With r2SCAN+rVV10, we obtain for a film of Ir (001) on polar orthorhombic hafnia-type HfO2 (110) an interfacial distance of 2.07 angstrom.

With r2SCAN+rVV10, we obtain for Zn(0001) on Sr-ended SrHfO3(101) (orthorhombic perovskite structure) an interfacial distance of 2.66 angstrom.

Calculations on Ag(111) on Mg2SiO4(100) (olivine structure) with r2SCAN+rVV10 yield an interfacial distance of 2.31 angstrom.

With r2SCAN+rVV10, we obtain for a film of RuAl (110) on Li2O (111) an interfacial distance of 2.49 angstrom.

With r2SCAN+rVV10, we obtain for a film of Au (111) on SnO2 (101) an interfacial distance of 2.13 angstrom.

Calculations on a film of Pd (111) on BaO-terminated BaZrO3 (001) with r2SCAN+rVV10 yield an interfacial distance of 2.50 angstrom.

Calculations on a film of NiAl (110) on corundum-type Al2O3 (0001) with r2SCAN+rVV10 yield an interfacial distance of 1.94 angstrom.

With r2SCAN+rVV10, we obtain for a film of RuAl (110) on CaF2 (111) an interfacial distance of 2.13 angstrom.

Calculations on Mg(0001) on YOF(0001) (rhombohedral oxyfluoride structure) with r2SCAN+rVV10 yield an interfacial distance of 2.17 angstrom.

With r2SCAN+rVV10, we obtain for a film of Pt (111) on ThO2 (110) an interfacial distance of 2.30 angstrom.

Calculations on a film of Ir (001) on Bi2O3 (−101) with r2SCAN+rVV10 yield an interfacial distance of 2.05 angstrom.

With r2SCAN+rVV10, we obtain for Hf(0001) on YOF(0001) (rhombohedral oxyfluoride structure) an interfacial distance of 1.21 angstrom.

With r2SCAN+rVV10, we obtain for Mo(110) on Hf-ended SrHfO3(010) (orthorhombic perovskite structure) an interfacial distance of 1.90 angstrom.

Calculations on a film of Re (0001) on Hf-terminated SrHfO3 (101) with r2SCAN+rVV10 yield an interfacial distance of 1.97 angstrom.

Calculations on Rh(111) on HfO2(101) (tetragonal zirconia structure) with r2SCAN+rVV10 yield an interfacial distance of 2.02 angstrom.

With r2SCAN+rVV10, we obtain for a film of Rh (001) on CaCO3 (10−14) an interfacial distance of 2.29 angstrom.